{"compound": "Cs3ClBr2", "space_group": "P-3m1", "method": "vdW-DF3-opt2", "volume [Å³ per atom]": 45}
{"compound": "BaAs2Sb", "space_group": "C2/m", "method": "hybrid DFT (HSE06)", "calculated smallest direct gap [eV]": 1.194}
{"compound": "NbCo2Si2", "space_group": "I4/mmm", "method": "rMS-RPBEl", "volume [Å³ per atom]": 13}
{"compound": "LaYRu4", "space_group": "F-43m", "method": "DFT (PBEsol)", "remark": "without LO-TO splitting", "highest zone-center phonon frequency [cm⁻¹]": 246}
{"compound": "ZrTiCSe", "space_group": "#187", "method": "MACE-MPA-0 (machine-learned potential)", "remark": "without LO-TO splitting", "highest zone-center phonon frequency [cm⁻¹]": 444}
{"compound": "Ti2CuAg3", "space_group": "#187", "system": "biaxially strained by +1.5% in the (11-20) plane, cell otherwise fixed", "method": "DFT (r2SCAN)", "mean distance to the nearest neighbour [Å]": 2.622, "shortest distance from Cu to its first shell of neighbours [Å]": 2.647, "longest distance from Cu to its first shell of neighbours [Å]": 2.982}
{"compound": "ordered In0.5Al0.5P0.25As0.75", "space_group": "#115", "system": "biaxially strained by +2% in the (110) plane, cell otherwise fixed", "method": "DFT (r2SCAN)", "remark": "without LO-TO splitting", "highest zone-center phonon frequency [cm⁻¹]": 362}
{"compound": "Cr3Si-type Nb3Rh", "system": "ε_biax = +2% in the (111) plane", "method": "DFT (r2SCAN)", "density of states within about 0.2 eV of the Fermi level [states/eV per atom]": 0.681, "energy relative to the unstrained cell [meV/atom]": 11.96, "mean in-plane stress, positive in tension [GPa]": 5.417}